Simulation summary

| crystal | symmetry | case | method | remark | surface energy [J/m2] | measured |
|---|---|---|---|---|---|---|
| CoCu | R-3m | (11-20) surface, 4.9 Å film | PET-OMat-S (machine-learned potential) | - | 2.0 | - |
| Ta2CS | R-3m | (11-20) surface plane, 4.9 Å thick | SevenNet-0 (machine-learned potential) | - | 1.5 | - |
| Sc2InN3 | P3m1 | (11-20) surface plane, 6.9 Å thick | PET-MAD-S 1.6 (machine-learned potential) | - | 1.6 | - |
| 2H-AlAuO2 | P6_3/mmc | (10-10) surface plane, 7.6 Å thick | MACE-MPA-0 (machine-learned potential) | - | 0.8 | - |
| TaW2 | Fmmm | (001) surface, 20.3 Å film | EAM (force field) | - | 2.5 | - |
| ordered Ta0.2Nb0.8N | I4/m | (001) surface plane, 6.5 Å thick | DFT-PBEsol | - | 1.7 | - |
| w-aluminium nitride | - | (10-10) surface plane, 13.5 Å thick | PW91 | doubtful: it includes the strain energy of another functional's geometry | 2.2 | - |
| Ni2MgSn | Fm-3m | (110) surface, 6.5 Å film | PBE+rVV10L | doubtful: it includes the strain energy of another functional's geometry | 1.3 | - |
| ordered In0.25Al0.5Ga0.25As0.75Sb0.25 | Cm | (010) surface plane, 10.4 Å thick | PET-OMAD-S (machine-learned potential) | - | 0.6 | - |
| Sb4AsPS4 | Cm | (010) surface, 5.9 Å film | DFT-PBEsol | - | 0.6 | - |
| beta-trisilicon tetranitride | P6_3/m | (0001) surface plane, 7.3 Å thick | revPBE+D3 | doubtful: it includes the strain energy of another functional's geometry | 2.9 | Si3N4 (phase not stated): mean surface energy = 1.8 J/m² (clean powder) |
| CuAl2 | Immm | (001) surface plane, 4.1 Å thick | r2SCAN+D3(BJ) | doubtful: it includes the strain energy of another functional's geometry | 1.4 | - |
| K2PtCl6-type WRb2Cl6 | - | (111) surface plane, 5.7 Å thick | DFT-PBEsol | - | 0.1 | - |
| Hf2CH | R-3m | (10-10) surface, 3.8 Å film | PET-MAD-S 1.6 (machine-learned potential) | - | 2.4 | - |
| metallic silver | R-3m | (0001) surface plane, 4.9 Å thick | SCC-DFTB (tight binding) | - | 1.0 | Ag (Fm-3m): mean surface energy = 1.14 J/m² (crystal-vapor) |
| TiSiGe | Fdd2 | (100) surface plane, 3.7 Å thick | DFT-r2SCAN | doubtful: it includes the strain energy of another functional's geometry | 1.6 | - |
| T2-Al2MgC2 | - | (10-11) surface plane, 10.5 Å thick | DFT-r2SCAN | - | 1.6 | - |
| PdPtSi2 | Pmn2_1 | (100) surface plane, 5.4 Å thick | DFT-r2SCAN | doubtful: it includes the strain energy of another functional's geometry | 1.5 | - |
| NiCoHfSi2 | I-4m2 | (100) surface plane, 7.4 Å thick | RPBE | doubtful: it includes the strain energy of another functional's geometry | 2.3 | - |
| NiAs-type chromium(II) telluride | P6_3/mmc | (11-20) surface plane, 8.3 Å thick | PET-OMat-S (machine-learned potential) | - | 0.4 | - |
| ZnMg2 | C2/c | (001) surface plane, 12.4 Å thick | DFT-PBEsol | doubtful: it includes the strain energy of another functional's geometry | 0.7 | - |
| ZrSc2CaO6 | P2_1/c | (010) surface plane, 7.7 Å thick | PET-OMat-S (machine-learned potential) | - | 0.7 | - |
| ordered NiGe0.5Si0.5 | Pmc2_1 | (010) surface plane, 16.9 Å thick | DFT-PBEsol | - | 2.2 | - |
| InPd2Lu2 | P4/mbm | (100) surface plane, 7.6 Å thick | DFT-r2SCAN | - | 1.4 | - |